Calculated properties

Q: What does r²SCAN on HSE06 geometries give for Si on Ga's site next to a vacancy of Ga in zinc-blende GaP (F-43m) (charge -1, spin 1/2, about C1 symmetry, nucleus: P with 3 Ga at 2.35 Å, with the most spin) (remark: the isotropic part lacks core polarization)?
A: The isotropic ³¹P hyperfine coupling a is 538 MHz and the axial ³¹P hyperfine coupling b (A∥ = a + 2b) is 189 MHz.

Q: What does r²SCAN on HSE06 geometries give for a V_In-S_P pair in ZB InP (charge 0, spin 1, about Cs symmetry, nucleus: P with 3 In at 2.55 to 2.56 Å, with the most spin, mean of 2 alike) (remark: the ground state is unsure; the isotropic part lacks core polarization)?
A: The isotropic ³¹P hyperfine coupling a is 176 MHz and the axial ³¹P hyperfine coupling b (A∥ = a + 2b) is 113 MHz.